First-principles data

| Formula | Space group | Method | Result |
|---|---|---|---|
| intermetallic Sc6Rh5Pt | #65 | r2SCAN | reflectance at 450 nm 28 %; reflectance at 550 nm 44 %; reflectance at 633 nm 59 %; reflectance at 650 nm 61 % |
| C17H16N2O | P1 | r2SCAN+rVV10 | average partial charge on carbon by Bader partitioning 0.11 e; average partial charge on hydrogen by Bader partitioning 0.11 e; average partial charge on oxygen by Bader partitioning -1.16 e; average partial charge on nitrogen by Bader partitioning -1.19 e |